Rb3RhO4 [I4/mmm]
functional: MACE-MPA-0 (machine-learned potential)
formation energy: -1.20 eV per atom

CsPCl6 [F-43m]
functional: PET-OMat-S (machine-learned potential)
longitudinal acoustic velocity (polycrystalline average): 1.737 km s⁻¹
polycrystalline transverse sound velocity: 0.818 km s⁻¹
elastic-constant Debye temperature TD: 83.01 K

Sr2LuRuO6 [P4/mmm]
functional: vdW-DF2
remark: not the ground state
net magnetization: 0.25 μB/atom

PtAg15 [P-6m2]
functional: hybrid DFT (HSE06)
atomic volume: 17.6 Å3/atom

AgSbF6 [Fm-3m]
functional: SCAN+rVV10
formation energy: -2.18 eV per atom

C2H6Cl2SO [P2_1]
functional: DFT-PBEsol
remark: doubtful
harmonic mean of the directional hole effective masses: 2.695 m0

C16H4F10N4 [P-1]
functional: HSE06+D3(BJ)
calculated E_gap: 3.36 eV

Zr4ZnSnC2 [P-6m2]
functional: PET-OMat-S (machine-learned potential)
remark: without LO-TO splitting
highest phonon wavenumber at q = 0 (without LO–TO splitting): 549 cm⁻¹